formula	space group	system	theory	remark	result
Y6PdIn2	P-62m	Lu substituting for Y (14-fold site), 1 in 18	DFT (r2SCAN)	-	cell parameter a 8.745 Å; cell parameter along the c axis 3.833 Å; mean dopant–neighbour distance over the 2 closest atoms 2.805 Å; relative change in mean atomic volume -0.474 %
La5YBi2Te4	C2	-	DFT (r2SCAN)	-	density of states within about 0.4 eV of the Fermi energy 0.578 states/eV per atom; GH 28.43 GPa; aggregate Young's modulus Y (VRH) 72.99 GPa; formation energy referenced to the Immm phases of Y3BiTe2 and La3BiTe2 5.179 meV/atom; VRH Poisson's ratio 0.283; longitudinal sound velocity vl (polycrystalline) 3.691 km/s
CaMn2SnO6	R3	cadmium at the manganese position (Cd_Mn) (site 2 of 2), 1/8 substitution	DFT (PBEsol)	doubtful: two programs disagree under PBEsol	substitution energy E_sub 0.81 eV
Sr2Bi2O2Te3	C2/m	-	evGW@r2SCAN	-	theoretical widest gap in the density of states around EF 1.717 eV; theoretical HOMO-LUMO energy gap ΔEHL 1.717 eV